Crystal  Symmetry  System  Theory  Remark  Result
ruthenium cobalt iridium silicide (RuCoIr<sub>2</sub>Si<sub>8</sub>)  P4mm  -  PW91  -  DOS within ~0.4 eV of E<sub>F</sub> 0.406 states/eV per atom
S<sub>2</sub>Se<sub>2</sub>SnTi  P3m1  -  rVV10  without LO-TO splitting  highest phonon wavenumber at q = 0 (without LO–TO splitting) 319 cm^-1
copper zinc tin oxide (Cu<sub>2</sub>ZnSnO<sub>4</sub>)  P-3m1  -  PBEsol  -  formation energy per atom -0.9 eV per atom
O<sub>12</sub>Te<sub>3</sub>W  Pmm2  -  rev-vdW-DF2  -  mean atomic volume 12 A^3/atom
lanthanum scandium nitride (La<sub>3</sub>Sc<sub>2</sub>N<sub>5</sub>)  C2/m  -  PBEsol  -  cell length a 11.78 angstrom; cell length b 3.468 angstrom; cell parameter along the c axis 8.594 angstrom; ρ<sub>calc</sub> 6.261 g/cm^3; average nearest-neighbor distance ⟨d<sub>NN</sub>⟩ 2.338 angstrom; lattice angle β of the conventional cell 119.4 degrees
CaHfIrO<sub>6</sub>Sr  I-4  -  PBEsol  -  net magnetization 0.1 μB/atom
W2Ni  Fm-3m  -  EAM (force field)  -  mean atomic volume 17 A^3/atom
platinum nickel silicide (PtNiSi<sub>2</sub>)  Pmn2<sub>1</sub>  under uniaxial strain of -1.5% in the [010] direction  PBEsol  -  DOS within ~0.2 eV of E<sub>F</sub> 0.277 states/eV per atom; E<sub>strained</sub> − E<sub>unstrained</sub> 2.099 meV/atom; uniaxial stress σ (positive in tension) -3.269 GPa